Calculated properties

Formula	System	Functional	Remark	¹⁷O quadrupole coupling C_Q (eQV_zz/h) [MHz]
InGaZnO<sub>4</sub> in the amorphous state	O atom (bonded to 1 In and 3 Zn; 2.79 Å from the defect) at an O vacancy holding one H (charge -1; as H on metal; the missing O was bonded to 1 Ga and 3 Zn; nearest metals Zn at 1.8 Å, Zn at 1.9 Å, Zn at 2.0 Å, Ga at 3.0 Å and In at 3.3 Å)	LAK on r2SCAN geometries	such values missed their lab check; a learned potential made the glass; it may ionize in a larger cell; metals trap two of the electrons, and in HSE06 such forms are almost never as stable as charge +1; the sign means little, as η is near 1	1.56